| Compound | Symmetry | System | expt. | Theory | Remark | Result |
|---|---|---|---|---|---|---|
| Zr3Ni4Ge2Si2 | Immm | - | - | DFT-PBEsol | - | density of states N(E) averaged over approximately EF ± 0.4 eV 0.408 states/eV per atom; GH 109.6 GPa; isotropic Young's modulus in the Voigt–Reuss–Hill (VRH) scheme 272.5 GPa; isotropic Poisson ratio (VRH) 0.243; longitudinal acoustic velocity (polycrystalline average) 6.562 km/s; aggregate shear-wave velocity VS 3.822 km/s |
| MnCoPd2Ni8 | P-1 | +2.4% biaxial strain in the (001) plane | - | HSE12s | - | density of states N(E) averaged over approximately EF ± 0.4 eV 0.247 states/eV per atom; spin polarisation of the electronic states near the Fermi level -14.76 %; maximum local spin moment 4.355 μ_B |
| C12H16Cl2AuN4O8 | P-1 | - | - | SCAN+rVV10 | - | density of states N(E) averaged over approximately EF ± 0.4 eV 0.066 states/eV per atom |
| Ir4Mn | C2/m | - | - | PBEsol+SOC | - | density of states N(E) averaged over approximately EF ± 0.4 eV 0.966 states/eV per atom; maximum local spin moment 2.215 μ_B; maximum absolute site-resolved orbital moment m_orb 0.093 μ_B |
| BaSrCo4P8 | P4/mmm | +1% biaxial strain in the (001) plane | - | DFT (LDA) | - | density of states N(E) averaged over approximately EF ± 0.4 eV 0.551 states/eV per atom; average of the two in-plane principal stresses (tension taken as positive) 2.351 GPa |
| Ti3VC2P2 | P-3m1 | +1.2% uniaxial strain along [0001] | - | DFT-r2SCAN | - | density of states N(E) averaged over approximately EF ± 0.4 eV 0.434 states/eV per atom; strain energy per atom 1.701 meV atom⁻¹; applied uniaxial stress (σ > 0 for tension) 3.585 GPa |
| PuGe3 | Pm-3m | - | - | DFT-r2SCAN | not the ground state | density of states N(E) averaged over approximately EF ± 0.4 eV 0.728 states/eV per atom; maximum local spin moment 4.804 μ_B |
| Ti15In6Bi2As | Fmmm | - | - | rev-vdW-DF2 | - | density of states N(E) averaged over approximately EF ± 0.4 eV 0.948 states/eV per atom |
| NbRu3O8 | C2/m | +1% biaxial strain in the (001) plane | - | DFT-r2SCAN | - | density of states N(E) averaged over approximately EF ± 0.4 eV 0.644 states/eV per atom; strain energy per atom 1.547 meV atom⁻¹; average of the two in-plane principal stresses (tension taken as positive) 2.464 GPa |
| Ta5In11 | P4mm | - | - | mBEEF | - | density of states N(E) averaged over approximately EF ± 0.4 eV 0.514 states/eV per atom |
| CoPt3 | C2/m | spins up-down-up-down | CoPt3 (Cu3Au type, Pm-3m): ordered moment = 1.64 μB (for Co, atomically ordered) | AM05 | - | density of states N(E) averaged over approximately EF ± 0.4 eV 1.521 states/eV per atom; maximum local spin moment 1.726 μ_B; energy relative to the state initialized with parallel spins 229.3 meV per Co atom |
| LaY3Ag4O4 | I4mm | +2% biaxial strain in the (100) plane, other dimensions held | - | DFT-r2SCAN | - | density of states N(E) averaged over approximately EF ± 0.4 eV 0.222 states/eV per atom; strain energy per atom 7.464 meV atom⁻¹; average of the two in-plane principal stresses (tension taken as positive) 3.163 GPa |